Computed values

* gallium mononitride (GaN), Ge<sub>Ga</sub>-Mn<sub>Ga</sub> associate, charge +1, spin 2, about C1 symmetry, nucleus: Ga with 4 N at 1.94 to 1.95 Å, 3.16 Å from the atom with the most spin: PBEsol on HSE06 geometries (remark: the isotropic part lacks core polarization) gallium-69 contact hyperfine constant 20.1 MHz, axial hyperfine coupling constant b of ⁶⁹Ga (with A∥ = a + 2b) 1.21 MHz
* scission of the Si-N bond of SiF<sub>3</sub>-NHSiH<sub>3</sub> (a Si3N4 model cluster) by OH⁻ in aqueous solution, no additional explicit H2O molecules, 1 mol/L etchant, associative route: ωB97M-V/SMD//B3LYP-D4 (remark: this method missed its lab check; the change with temperature is unreliable; with so few waters the barrier may be far off; ωB97M-V's Si-N barriers are far below those from measured etch rates) largest free energy barrier at 80 °C measured from the reactants or any preceding minimum 117.8 kJ mol⁻¹, log10 of the Eyring rate constant per bond (s⁻¹) at 80 °C and 1 M etchant -4.6
* clean GaAs(001)-β2(2×4), reaction PH2C(CH3)3(g) → PHC(CH3)3* + H* (dissociative adsorption) at the two atoms of one dimer (bare As and bare As), the dimer is a top one, 2.55 nm² cell: ωB97M-V//r2SCAN+rVV10 (remark: not checked against measurements; the adsorbed state is at another site) ΔE<sub>ads</sub> before reaction (negative if bound) -1.39 eV
* C<sub>2</sub>H<sub>5</sub>/Ni<sub>2</sub>Al<sub>3</sub>(10-11) adlayer system with Al termination, slab area 1.21 × 10⁻¹⁴ cm² per cell: rev-vdW-DF2 Φ(θ = 0.8 nm⁻²) 3.88 eV, adsorbate Bader charge, averaged over the adlayer, at 0.8 adsorbates/nm² -0.75 e, Φ(θ = 2.5 nm⁻²) 4.03 eV, adsorbate Bader charge, averaged over the adlayer, at 2.5 adsorbates/nm² -0.74 e, Φ(θ = 3.3 nm⁻²) 4.05 eV, adsorbate Bader charge, averaged over the adlayer, at 3.3 adsorbates/nm² -0.74 e
* bare (100) face of diamond, reconstructed 2×1 with symmetric dimers, C atom (in C4H12NSi; bonded to 3 H and Si; one of 2 alike) of reacted SiMe3(NMe2) (split into C4H12NSi (on C) and CH3 (on C)), adsorbed at a surface density of 0.99 × 10¹⁴ per cm²: r2SCAN on r2SCAN+rVV10 geometries (remark: other products may be lower) ground-state QTAIM charge of C -0.72 e, QTAIM charge of C in the presence of the core hole, including the hole's charge -1.41 e, ΔN<sub>Bader</sub> of the adsorbate (core-hole state minus ground state, overestimates charge transfer) 0.25, peak-to-peak variation of the initial-state carbon 1s shift among like atoms 0.06 eV
* an O vacancy with added 2 H near the interface of amorphous HfO2 on amorphous InGa3Zn2O8, 0.7 Å into the amorphous InGa3Zn2O8 from interface 1: r²SCAN (remark: one site in one model; a nearby site is lower; a lower state of another sort isn't counted; a lower structure may be missing; the passivant doesn't stay bonded at the defect; not checked against measurements) energy released on binding 2 free H atoms at constant charge +2 5.43 eV
* OsAl (Pm-3m), isolated 0.64 nm thick (110) slab, 3 atomic layers thick, [1-10] transport direction, T = 300 K: RPBE on rescaled r2SCAN geometries (remark: not checked against measurements) ballistic conductance divided by width (G<sub>b</sub>/W) 8.57 G₀/nm, ballistic electrical conductance divided by cross-section area 1.03 ×10¹⁵ S/m², ratio of ballistic conductance per cross-sectional area to that of the bulk 0.775, CRTA conductivity divided by the bulk value at identical τ 0.552
* hydroxylated hexagonal La<sub>2</sub>O<sub>3</sub>(0001) with 10.0 × 10¹⁴ OH per cm², band of the bend of OH bonded to Hf and two La (the 3rd highest in wavenumber of 3 such; one mode per cell) at the reacting site before the step O-H* + O-HfCl3* → (O)2HfCl2* + HCl (earlier: HfCl4 binds at O-H and loses Cl as HCl), computational cell 1.2 nm² in area: r2SCAN+rVV10 (remark: such values missed their lab check in r2SCAN+rVV10; one of several forms of this termination) harmonic frequency ω 742 cm-1, vibrational wavenumber in the harmonic approximation with hydrogen exchanged for deuterium 545 cm-1
* c-diindium trioxide, C<sub>O</sub>-Ga<sub>In</sub> associate, charge +4, C1 symmetry, local vibrational mode: the 2nd highest of 3 found about its light atoms: r²SCAN (remark: its lab check passed, but had no case like this; the defect has a further local mode, which wasn't calculated) harmonic frequency ω 1392 cm-1, ω<sub>harm</sub> (¹²C → ¹³C at the defect's C) 1361 cm-1
* tetragonal P42/nmc HfO<sub>2</sub> co-doped with La on 3.12% of cation sites and H on 1.56% of anion sites, no applied stress, one SQS realization with cell contents Hf<sub>31</sub>LaO<sub>63</sub>H: HSE (remark: not checked against measurements; the tetragonal cell is distorted, and is tetragonal only on average) calculated E<sub>gap</sub> (counting any defect levels) 6.01 eV
* Ru(CO)<sub>4</sub>/RuAl(110) with mixed Al/Ru termination: RPBE//rev-vdW-DF2 (remark: the same calculation in rev-vdW-DF2 missed its lab check on binding energies; a bond is so stretched that an adsorbate may be little more than its pieces; a ligand is bound by another atom than usual) adsorption Gibbs free energy ΔG<sub>ads</sub>(T, p) at T = 200 °C and p = 10 Pa, harmonic approximation -1.52 eV, adsorption Gibbs free energy ΔG<sub>ads</sub>(T, p) at T = 300 °C and p = 10 Pa, harmonic approximation -1.18 eV, adsorption Gibbs free energy ΔG<sub>ads</sub>(T, p) at T = 400 °C and p = 10 Pa, harmonic approximation -0.84 eV
* bare (101) surface of anatase TiO<sub>2</sub>, surface Ti atom (bonded to 5 O, and to O of the adsorbate; 0.7 Å below the adsorbate-free surface's top heavy atom) beside intact adsorbed SiMe3(OMe), adsorbed at a surface density of 0.86 × 10¹⁴ per cm²: r2SCAN ΔSCF on r2SCAN+rVV10 geometries (remark: its lab check passed, but had no case like this; less sure, as electrons probably drifted into a level that the hole pulls down; less sure for a transition metal in a compound) binding energy offset of the titanium 2p3/2 photoemission peak from the substrate's own peak 0.04 eV, relaxation contribution to the Ti 2p3/2 chemical shift with respect to the substrate peak 0.16 eV
* an extra C atom in amorphous Ta50N32O18, in one cell, at the most stable site, with nearby atoms Ta 2.09, Ta 2.10, Ta 2.20, Ta 2.21, Ta 2.22, Ta 2.27 Å away: r²SCAN (remark: a most stable site has a host atom moved to another place, and a lower one may have been missed; a learned potential made the glass) Bader effective charge of C -1.90 e, approximate partial atomic volume of carbon 4.1 Å³, largest displacement magnitude among host atoms (on N) 3.15 Å
* germanium (Ge), S<sub>Ge</sub>-Vac<sub>Ge</sub> associate, lowest formation energy configuration for each q: HSE relaxation volume in charge state -1 with the Fermi level at the valence band maximum -16.8 Å³, relaxation volume in charge state -1 with the Fermi level at the conduction band minimum -25.0 Å³, minimum dE_f/dε over defect orientations for biaxial tensile strain in the (001) plane, q = -1, E<sub>F</sub> at the VBM 76 meV/%, max. slope of formation energy vs. (001) biaxial tensile strain across orientational variants of the defect, q = -1, E<sub>F</sub> = VBM 145 meV/%, lowest slope of formation energy vs. tensile strain among defect orientations, uniaxial stress along [110], charge -1, Fermi level at the valence band maximum 8 meV/%, maximum strain derivative of the defect formation energy over orientations, uniaxial tension along [110], charge state -1, Fermi level at the VBM 134 meV/%
* hydroxylated β-Ga<sub>2</sub>O<sub>3</sub>(010) surface with 5.8 terminal and 5.8 bridging OH groups per nm², Si atom (in Cl5Si2; bonded to 2 Cl and Si, and to 2 O of the surface) of the adsorbed product of the step O-H* + Si2Cl6 → O-Si(SiCl3)Cl2* + HCl (SiCl3 = trichlorosilyl), adsorbed at a surface density of 0.73 × 10¹⁴ per cm²: HSE06 ΔSCF on r2SCAN+rVV10 geometries (remark: not checked against measurements; the product may have lower forms) Si 2p3/2 binding energy shift relative to Si bonded to 3 Cl and Si in gas-phase Si<sub>2</sub>Cl<sub>6</sub> -1.81 eV
* the gas-phase dissociative ionization e⁻ + As(OH)(OiPr)2 → As(OiPr)2⁺ + OH + 2 e⁻: PBE0-D3(BJ)//ωB97X-D3(BJ) (remark: not checked against measurements) thermodynamic energy threshold E<sub>thr</sub> at 0 K 10.37 eV
* nickel disilicide (NiSi<sub>2</sub>) (Fm-3m), Sb<sub>i</sub> center: optB86b-vdW on r2SCAN geometries (remark: not checked against measurements; it pushes an atom of Si off its site) dissolution energy of Sb, referenced to bulk Sb 5.41 eV
* a-Al<sub>2</sub>O<sub>3</sub> on bixbyite-type In<sub>2</sub>O<sub>3</sub>(001), O atom (bonded to 1 H at 0.98 Å, 1 Fe at 2.18 Å and 2 In at 2.32 to 2.37 Å; bonded to the added H and Fe; 4.5 Å into the bixbyite In2O3 from the interface) at Fe on In's site with added H (charge +1; spin moment 5 μB; 3.8 Å into the bixbyite In2O3 from the interface) in a stack: r2SCAN ΔSCF on HSE06 geometries (remark: atoms' shifts narrowly missed their lab check; one small model of the interface; the mean of any spin-split line) change in the same atom's O 1s binding energy on introducing the defect 1.93 eV
* an O vacancy in amorphous In-Sn-Zn oxide (In:Sn:Zn = 4:1:1), mean over sites: DD-PBE0 + transition-state theory with r2SCAN prefactors (remark: a learned potential made the glass; not checked against measurements; only 5 of 24 sites gave a value; in r2SCAN it would probably ionise first at most sites; a larger cell would probably lower r2SCAN's barrier at most sites) log₁₀ Γ<sub>v</sub> (Γ<sub>v</sub> in s⁻¹), minimum-barrier vacancy hop, charge 0, T = 100 °C -11.1, log₁₀ Γ<sub>v</sub> (Γ<sub>v</sub> in s⁻¹), minimum-barrier vacancy hop, charge 0, T = 250 °C -3.9, log₁₀ Γ<sub>v</sub> (Γ<sub>v</sub> in s⁻¹), minimum-barrier vacancy hop, charge 0, T = 400 °C 0.1
* H loss from SiH<sub>3</sub>N(CH<sub>3</sub>)<sub>2</sub>* to form SiH<sub>2</sub>N(CH<sub>3</sub>)<sub>2</sub>* and H* on the Si-terminated (111) facet of C54-type TiSi<sub>2</sub> already bearing 8.8 Br adatoms per nm², slab area 1.36 × 10⁻¹⁴ cm² per cell: rev-vdW-DF2 (remark: this method missed its lab check on clean surfaces' barriers; the layer has a lower arrangement that the search missed; the surface itself rearranges; the search may have missed a lower arrangement of the layer; may include a further rebuilding of the surface; the layer is metastable; it binds differently on the clean surface) ΔE<sub>a</sub>,app (covered − clean), with gas-phase reference states 1.93 eV
* hydroxylated m-ZrO<sub>2</sub>(-111) surface at a bridging OH coverage of 4.5 nm⁻², band of the Hf-O stretch of O bonded to Hf and two Zr (one mode per cell) at the reacting site after the step O-H* + HfCl4 → O-HfCl3* + HCl, computational cell 1.3 nm² in area: GGA-PBEsol (remark: such values missed their lab check in r2SCAN+rVV10; the product may have lower forms) harmonic frequency ω 639 cm-1
* the reaction Co(CO)3(NO)* → Co(CO)3* + NO* on Al/Co-terminated CoAl(110) precovered with 4.4 CH3 per nm², 0.91 nm² cell: rev-vdW-DF2 (remark: this method missed its lab check on clean surfaces' barriers; the barrier may be too high, as the path starts above the reactants' lowest state; the saddle has no imaginary mode on a rigid slab; the layer rearranges into a higher form than its reference, and a lower one may exist; the clean surface's value is doubtful) ΔE<sub>a</sub>,app (covered − clean), with gas-phase reference states 1.01 eV
* SiH<sub>2</sub>I<sub>2</sub>* → SiHI<sub>2</sub>* + H* on Co/Si-terminated CoSi(100) with 0.6 iPr-dad per nm², 1.56 nm² cell, iPr-dad: 1,4-diisopropyl-1,4-diazabutadiene: RPBE//rev-vdW-DF2 (remark: not checked against measurements; an adsorbed state may be short-lived; it may split as it lands) reaction energy relative to isolated adsorbed species, without coadsorbate interactions -0.05 eV
* (01-12) surface of α-AlF<sub>3</sub> at its pentacoordinate site, ligand transfer F* + Si(CH3)3(NMe2) → NMe2* + SiF(CH3)3, which hands NMe2 to a top Al atom (originally bonded to 5 F), periodic surface cell, 1.92 nm² in area: rev-vdW-DF2//r2SCAN+rVV10 (remark: r2SCAN+rVV10 missed its lab check on barriers; the product has a lower form) overall barrier including desorption (largest rise from any state to a later one) 2.23 eV